compound & space group & functional & formation energy per atom [eV/atom] \\
\hline
Li2GeSe3 & Cc & PET-MAD-S 1.6 (machine-learned potential) & -0.9 \\
HfMoP2 & Imm2 & PBEsol & -1.0 \\